Computed values

Ge on In's site in InAl7N8 (Cm) (an ordered alloy, with chemical potentials relative to the elements of -0.1 eV for Ge and 0 eV for In) was studied in r2SCAN with HSE06 band edges (remark: not checked against measurements), where its ΔEf(q = +1) with the Fermi energy at the VBM equals -3.46 eV, its ΔEf(q = -1) with the Fermi energy at the VBM equals 5.96 eV and its midgap formation energy equals -1.20 eV. (Be, W) co-doped anatase TiO2 (1 Be_Ti + 1 W_Ti in 8 f.u.) (relaxed to zero stress, lowest-energy configuration sampled, SG P1, axes as in ideal anatase, a ≤ b) was studied in r2SCAN+rVV10 (remark: not checked against measurements), where its a-axis lattice constant equals 3.769 Å, its lattice parameter b equals 3.793 Å, its length of lattice vector c equals 9.507 Å, its V/f.u. equals 33.97 Å³ and its max. cell-angle deviation from 90° equals 0.2 deg. Within r²SCAN, an O atom (neighbours Zn at 1.96 Å (which has 4 O), In at 2.05 Å (4 O), In at 2.14 Å (5 O); 2.45 Å from the defect) at an O vacancy (charge +2; the missing O was bonded to 2 In and 1 Ga; nearest metals In at 2.2 Å, Ga at 2.5 Å, In at 2.5 Å, Zn at 3.4 Å and In at 3.9 Å) in amorphous In-Ga-Zn-O (In:Ga:Zn = 1:1:2) (remark: such values missed their lab check; a learned potential made the glass; includes a lasting rearrangement of the glass) is found to have a ¹⁷O quadrupole coupling C_Q (eQV_zz/h) of 5.18 MHz and a η (EFG) of 0.57. Within PBEsol (partly with r2SCAN force constants) + T-matrix and Boltzmann transport, the F_As defect in zinc blende GaAs (F-43m) (+2 charge state, F displaced from the lattice site on relaxation, without phonon–carrier scattering) (remark: the same calculation in r2SCAN missed its lab check on dopants that give free carriers; the defect's scattering is probably a little low) is found to have a lattice thermal conductivity at 300 K for a defect concentration of 1 × 10¹⁷ cm⁻³ of 35.8 W m-1 K-1, a lattice thermal conductivity at 300 K for a defect concentration of 1 × 10¹⁸ cm⁻³ of 34.8 W m-1 K-1, a phononic thermal conductivity at 300 K with 1 × 10¹⁹ defects per cubic centimetre of 28.7 W m-1 K-1, a κL at 300 K with 1 × 10²⁰ defects/cm³ of 15.1 W m-1 K-1 and a lattice thermal conductivity (LTC) with 1 × 10^21 defects/cm^3 at T = 300 K of 5.39 W m-1 K-1. a threefold-coordinated Ga with a dangling bond, bonded to two As and one O, near the interface of Al2O3 on the Ga-terminated GaAs(001) surface (0.8 Å into the GaAs from interface 1, the upper cation-terminated (001) face of GaAs against Al2O3, total charge 0, reaction: Ga-H → H in one of that atom's back bonds) was studied in RPBE (remark: one path at one site in one model; not checked against measurements), where its Ea,fwd equals 1.60 eV, its barrier height for the reverse reaction equals 0.32 eV and its energy of reaction (final minus initial state) equals 1.28 eV. an interstitial Ru in organosilicate glass (SiCOH), CH3/Si = 1/3 (in charge state +2, EF = (E_VBM + E_CBM)/2, averaged over the most favourable site per cell) was studied in r2SCAN+rVV10 on r2SCAN geometries (remark: not checked against measurements; the glass is a bond-switching model), where its solution energy with respect to elemental bulk Ru equals 6.80 eV and its solution energy relative to a free Ru atom equals 0.13 eV. Within PBE0-D3(BJ)/SMD//B3LYP-D4 with no outer waters, aqueous ligand substitution ([Cu(C2H4NO2)(H2O)] + C2H4NO2⁻ = [Cu(C2H4NO2)2]⁻ + H2O) (ligand, in any protonation state: glycinate) (remark: the same calculation in ωB97M-V/SMD missed its lab check; the method's mean absolute error on like measurements is 8.8 log units) is found to have a decadic logarithm of the complexation constant at 25 °C of 7.0. EtOH adsorbed on fluorinated anatase TiO2(101), with 5.2 terminal F and 5.2 bridging F per nm² (not dissociated, surface concentration 0.86E14 cm-2) was studied in r2SCAN+rVV10, where its Bader net charge on the adsorbed molecule or its fragments equals 0.14 e and its adsorbate-induced shift of the vacuum level equals -0.95 eV. Within rev-vdW-DF2 on r2SCAN+rVV10 geometries, Y adatom on a free-standing 1T-PtSe2 monolayer containing a single top-layer Se vacancy (remark: not checked against measurements; from below, a trap on the path costs more to leave; leaving the opening costs more) is found to have an energy barrier for penetration through the sheet from above, measured from the landing site of 1.65 eV and a penetration barrier from below, relative to the landing site of 0.34 eV. Within ωB97M-V//ωB97X-D3(BJ), gaseous Ti(NEtMe)3⁺ (rearranged, cation of: tris(ethylmethylamido)titanium) is found to have a ground state multiplicity M of 1. Within r2SCAN+rVV10//rev-vdW-DF2, the surface reaction SiClN(CH3)2_ads → N(CH3)2_ads + SiCl_ads on Mo3Si(110), Si termination (remark: not checked against measurements) is found to have a reaction energy for separately adsorbed reactants and products of 0.33 eV. Mo(C6H6)2 adsorbed on bare Ru(0001) (1.01 nm² cell) was studied in optB88-vdW//r2SCAN+rVV10 (remark: not checked against measurements; a structure isn't fully relaxed; crowded by its periodic images; the adsorbed molecule has a nearly broken bond), where its molecular adsorption energy, E(surface + molecule) − E(surface) − E(molecule) equals -3.81 eV. V_O near the SiO2/4H-SiC(11-20) interface (4.7 Å from interface 2 in a-SiO2, coordinated by 2 Si) was studied in HISS (remark: one site in one model; shallow levels aren't counted), where its q(EF = E_VBM), 4H-SiC equals 2 e and its lowest-formation-energy charge state at the 4H-SiC conduction band minimum equals 0.00 e. the gas-phase dissociative ionization e⁻ + GaMe(hfac) → Ga(hfac) + CH3⁺ + 2 e⁻ (hfac: hexafluoroacetylacetonato) was studied in PBE0-D3(BJ)//ωB97X-D3(BJ) (remark: not checked against measurements), where its 0 K thermochemical threshold energy equals 11.45 eV. Within LDA on r2SCAN+rVV10 geometries, N in place of O at the 180° domain wall on (010) in polar orthorhombic (Pca21) Hf0.5Zr0.5O2 (with the tetragonal pattern reversed and the polar layers in register, which is locally Pbca, cations ordered in planes that alternate along c, charge -1, defect at (0.25, 0.75, 0.25) of the non-polar parent's cell, 3-fold O site, one defect per 53 Å² of wall) (remark: not checked against measurements; uncorrected for its images' field, which can attract the wall) is found to have a defect binding energy at the domain wall, where positive values favour binding of 0.042 eV and a magnitude of the defect energy difference between the two domains of 0.001 eV. An O atom (bonded to 1 In and 2 Ga; 2.76 Å from the defect) at an O vacancy holding one H (charge +1; as H on metal; the missing O was bonded to 1 In and 2 Ga; nearest metals Ga at 1.7 Å, In at 2.0 Å, Ga at 2.8 Å, Ga at 2.9 Å and Ga at 3.3 Å) in amorphous In-Ga-Zn-O (In:Ga:Zn = 2:3:1) was studied in r²SCAN (remark: such values missed their lab check; a learned potential made the glass), where its ¹⁷O quadrupole coupling C_Q (eQV_zz/h) equals 4.77 MHz and its η (EFG) equals 0.63.